Computed values

transition-state theory on rev-vdW-DF2//r²SCAN+rVV10 predicts that bis(ethylcyclopentadienyl)ruthenium adsorbed on a full inhibitor layer of 1-hexyne (bound by BuCCH → C6H9* + ½ H2; 6.3 per nm²) on Ru (0001), bare (A = 1.57 nm², P = 10 Pa) (remark: not checked against measurements; with estimated vibrations) has a log10 θeq of the intact molecule at 250 °C, neglecting reactions of -10.1.

HSE gives a vacancy of Si in 3C-SiC (space group F-43m) (3C polytype, charge -1, spin 3/2, about Td symmetry, nucleus: C with 3 Si at 1.83 Å, with the most spin, mean of 4 alike) a ¹³C Fermi contact term a of 46.5 MHz, a b(¹³C) (where A∥ = a + 2b) of 17.4 MHz, a Voronoi spin population of the atom of 0.603 electrons, a net s-electron spin within the atom's projector augmented-wave sphere of 0.030 electrons and a p-orbital spin population in the atom's PAW sphere of 0.301 electrons.

G0W0 from r²SCAN + r²SCAN+rVV10 relaxation energies predicts that a Si interstitial in gallium(III) antimonide (GaSb) (remark: an unsure finite-size correction; a lower state may be missing; spin-orbit coupling matters here, and is left out; a charge may not be stable; not converged with the cell's size; not checked against measurements) has a trap level Et − Ev (+2/+1) of 0.64 eV, a trap level Et − Ev (+1/0) of 0.66 eV and a trap level Et − Ev (0/-1) of 0.98 eV.

RPBE on r²SCAN+rVV10 geometries gives a shorted capacitor of polar (Pca21) Hf0.5Zr0.5O2 (111) between Ir(111) electrodes (6 cation planes thick, ordered alloy, fcc Ir strained to fit the film, abrupt single-domain model, polarization counted from cubic fluorite) (remark: the same calculation in HSE06 missed its lab check) an electron Schottky barrier height with polarization pointing away from the interface of 1.90 eV, an n-type SBH (polarization into the interface) of 2.04 eV, a hole Schottky barrier height with polarization pointing away from the interface of 2.21 eV and a Schottky barrier for holes ΦBp (P toward the contact) of 2.08 eV.

r²SCAN+rVV10 predicts that polar orthorhombic (Pca21) HfO2 with W on 12.5% of the cation sites and compensating vacancies on 6.25% of the cation sites (stress-free, one quasi-random Hf26W4O64 cell, single domain, axis 1 the long one and 3 along the polarization as counted from fluorite) has a clamped-ion term e33^(0) of 0.54 C/m2, an e33, ionic part of -2.33 C/m2 and a C33 (clamped-ion) of 447 GPa.

LAK on r²SCAN geometries predicts that a Zn atom (bonded to 5 O; 2.49 Å from the defect) at interstitial H (charge -1; as a hydroxyl; nearest metals Zn at 2.4 Å, Zn at 2.5 Å, Ga at 2.5 Å, Ga at 2.5 Å and In at 2.8 Å) in amorphous InGaZnO4 (remark: such values missed their lab check; a learned potential made the glass; metals trap two of the electrons, and in HSE06 such forms are almost never as stable as charge +1) has a C_Q(⁶⁷Zn) of -17.4 MHz.

scalar-relativistic LDA gives a pair of neutral Fe and Cs atoms in vacuum (lowest state found, impact parameter b = 0, vs. Ecm) (remark: not checked against measurements) a minimum interatomic separation R_min in a collision at 1000 eV of 0.622 angstrom and a minimum interatomic separation R_min in a collision at 3000 eV of 0.4476 angstrom.

transition-state theory on ωB97M-V//r²SCAN+rVV10 predicts that the reaction W(CO)6 → W(CO)5* + CO at a full inhibitor layer of (dimethylamino)trimethylsilane (bound by SiMe3(NMe2) + H* → SiC3H9* + C2H7N; 2.8 per nm²), less one molecule per cell, on amorphous SiO2 with 4.1 OH per nm² (1.45 nm² cell, gas at 10 Pa) (remark: not checked against measurements; one patch of a glass that a learned potential made; the slab has a lower form; with estimated vibrations) has an Arrhenius activation energy referenced to the adsorbed state at 250 °C of 1.54 eV, a log10 of the forward rate constant from the adsorbed state (s⁻¹) at 250 °C of -2.7, a log kb (base 10, backward reaction, s⁻¹) at 250 °C of 7.4, an Arrhenius activation energy for desorption of the gaseous product at 250 °C of 0.09 eV, a log10 k_des (k_des in s⁻¹) for the gaseous product at 250 °C of 12.8 and a log10 γ (γ = reaction probability per collision) at 250 °C of -13.9.

LAK on r²SCAN geometries gives a Ga atom (neighbours O at 1.80, 1.85 and 1.87 Å; nearest metal Ga at 2.74 Å; 1.58 Å from the defect) at an O vacancy (charge +1; the missing O was bonded to 3 Ga and 1 Zn; nearest metals Ga at 1.6 Å, Ga at 1.9 Å, Zn at 2.6 Å, Ga at 2.8 Å and Ga at 3.6 Å) in amorphous Ga-Zn oxide (Ga:Zn = 5:1) (remark: a learned potential made the glass; this form is never the stable one in HSE06) a s-channel spin population in the atom's projector augmented-wave sphere of 0.035 electrons, a p-orbital spin population in the atom's PAW sphere of 0.070 electrons and a l = 2 spin population in the atom's PAW augmentation sphere of 0.022 electrons.

r²SCAN with semicore states gives an O atom (bonded to 3 In and 1 Ga at 1.86 to 2.55 Å) in amorphous indium gallium oxide with an atomic In:Ga ratio of 2:1 (no defects, quench #1) (remark: such values missed their lab check; a learned potential made the glass) a ¹⁷O C_Q of -3.26 MHz.

ωB97X-D3(BJ) predicts that gaseous AlCpH⁻ (singlet, rearranged, anion of: (cyclopentadienyl)hydridoaluminium) has a shortest aluminum–carbon distance of 2.436 angstrom and a shortest aluminum–hydrogen distance of 1.739 angstrom.

r²SCAN-D4//ωB97X-D3(BJ) gives the gas-phase dissociative electron attachment e⁻ + RuH2F2 → RuHF2⁻ + H (remark: not checked against measurements) a thermochemical threshold at 0 K of 0.69 eV.

LAK on r²SCAN geometries predicts that an O atom (of a hydroxyl; neighbours In at 2.20 Å (which has 6 O), Zn at 2.23 Å (4 O), In at 2.33 Å (6 O); H at 0.974 Å; 0.97 Å from the defect) at interstitial H (charge +1; as a hydroxyl; nearest metals In at 2.6 Å, Zn at 2.6 Å, In at 2.7 Å, In at 2.8 Å and Ga at 3.2 Å) in a-In–Ga–Zn–O with cation ratio In:Ga:Zn = 4:1:1 (remark: such values missed their lab check; a learned potential made the glass) has a ¹⁷O C_Q of -6.20 MHz and an asymmetry ηQ of the quadrupole coupling tensor of 0.19.

HSE06 ΔSCF on r²SCAN geometries gives a Ga atom (neighbours O at 1.85, 1.89, 1.91 and 2.03 Å; H at 1.67 Å; nearest metal Ga at 2.79 Å; 1.67 Å from the defect) at an O vacancy holding one H (charge -1; as H on metal; the missing O was bonded to 2 In and 2 Ga; nearest metals Ga at 2.0 Å, In at 2.1 Å, In at 2.2 Å, Ga at 2.2 Å and In at 3.5 Å) in amorphous In-Ga-Zn oxide (In:Ga:Zn = 3:2:1) (remark: not checked against measurements; a learned potential made the glass; metals trap two of the electrons, and in HSE06 such forms are almost never as stable as charge +1; without the cell's charged background, about 0.2 eV higher per unit of positive charge) a Ga 2p core-level binding energy shift relative to the Ga average in the defect-free film of -0.48 eV.

PBE0-D3(BJ)/SMD//B3LYP-D4 predicts that water attack on cluster-modeled SiGe (Si(SiH3)2(OH)-GeH3) with Si-Ge bond rupture in aqueous solution (microsolvated by 3 additional waters, in pure water, direct adduct-free channel) (remark: this method missed its lab check; in ωB97M-V/SMD it lies below a neighboring minimum, so is no barrier from that side) has a ΔG_TS1 vs. isolated reactants (Si-O forms, Si-Ge breaks, H transfer, 25 °C) of 69.3 kJ mol⁻¹ and a ΔG of TS2 vs. separated reactants (H transfer, 25 °C) of 68.7 kJ mol⁻¹.

PBE0-D3(BJ) predicts that the gas-phase reaction Ti(N(CH3)2)4 → Ti(CH3NCH2)(N(CH3)2)2 + HN(CH3)2 (remark: not checked against measurements) has a 298 K enthalpy of reaction of 203.8 kJ mol⁻¹ and a ΔrS(298 K, 1 bar) of 173 J/(mol K).

PBEsol ΔSCF on r²SCAN+rVV10 geometries predicts that a surface Rh atom (bonded to 9 Rh, and to N of the adsorbate; 0.1 Å above the adsorbate-free surface's top heavy atom; one of 4 alike) beside reacted Sn(NMe2)4 (split into C6H18N3Sn (on Rh) and C2H6N (on Rh)) on bare (111)-oriented rhodium surface (surface coverage 1.01 nm⁻²) (remark: its lab check passed, but had no case like this; other products may be lower) has a Rh 3d5/2 core-level binding energy relative to EF (calibrated against one experimental peak) of 307.07 eV and a ΔEB(Rh 3d5/2) relative to the substrate line of -0.15 eV.

r²SCAN+rVV10 predicts that atomic Cl adsorbed on GaN(0001), with H on three in four of the top Ga atoms (coverage 0.95 per nm²) (remark: a self-trapped state could be lower; the gap nearly closes, so it's sensitive to the cell and method; the slab has an unscreened polarization field; at best metastable, as a reacted form is lower in r2SCAN+rVV10) has a slab deformation energy of 0.67 eV, an interaction energy of the deformed adsorbate and surface of -2.60 eV, a nonlocal dispersion contribution to the adsorption energy of -0.15 eV, a zero-point energy change upon adsorption (ΔZPE) of 0.03 eV and a highest-frequency harmonic mode of the adsorbate of 383 cm^-1.

HISS predicts that interstitial chlorine in amorphous Ga2O3 (at a site where it rests at charge -1 as a chloride ion, with Cl bonded to Ga at 2.30 Å, Fermi level at the conduction band minimum, against ½Cl2) (remark: a learned potential made the glass; not checked against measurements; one site in one model) has a defect formation energy E^f[X^q] for q = -1 of -1.60 eV.

rev-vdW-DF2 with HSE06 band edges predicts that Cu at the Li position in ferroelectric lithium metatantalate (space group R3c, rhombohedral) (atoms exchanged with reservoirs of the pure elements) (remark: not checked against measurements) has a formation energy (EF = Eg/2) of 3.53 eV and an equilibrium charge state for a mid-gap Fermi level of 0.00 e.

r²SCAN gives O on N's site next to interstitial O in beta-Si3N4 (space group P63/m) (charge -1, on the N site with 3 Si at 1.73 Å) a Bader effective charge of an individual Si atom at a distance of 3.8 Å from the defect center of 3.10 e, a 3-atom average of the N net atomic charge (Bader) at 4.6 Å from the defect center of -2.30 e, a 2-atom average of the N net atomic charge (Bader) at 4.7 Å from the defect center of -2.32 e, a Bader effective charge of an individual N atom at a distance of 5.0 Å from the defect center of -2.32 e and a Bader effective charge of an individual N atom at a distance of 5.5 Å from the defect center of -2.26 e.

HSE predicts that C on Si's site in diamond cubic Si (space group Fd-3m) (in its lowest form at each charge) has an isotropic elastic dipole in charge state 0 (positive for lattice expansion) of -15.7 eV.

RPBE//rev-vdW-DF2 predicts that CH2CCHCCH(ads) → CH2CCHCC(ads) + H(ads) on NiAl(110) with mixed Al/Ni termination has an activation energy from the adsorbed reactant of 1.03 eV and a transition-state energy relative to the gas-phase reactant of -0.51 eV.

RPBE on r²SCAN+rVV10 geometries predicts that Au/1H-MoSe2 free-standing monolayer with a four-Se vacancy cluster made of two adjacent empty columns (one Au atom) (remark: the same calculation in r2SCAN+rVV10 missed its lab check) has an E_ads at the most favorable site, referenced to the isolated atom, positive for binding of 1.91 eV, an energy at the top of the pass-through barrier, relative to the atom far from the sheet of -0.24 eV, an energy of the lowest-energy site referenced to the adatom on the pristine sheet of -1.58 eV and a saddle-point energy for permeation through the sheet, relative to an adatom on the pristine sheet of 0.08 eV.